Within r2SCAN, the non-polar Pbcn phase of HfO₂ with 6.25% of the cations replaced by Gd and 1.56% of the O sites vacant for charge compensation (clamped to the polar phase's (001) plane at -3% biaxial strain, in its own lowest orientation, one quasi-random Hf30Gd2O63 cell) (remark: not checked against measurements) is found to have a total energy relative to the ferroelectric orthorhombic (Pca2_1) film of -16.6 meV per formula unit.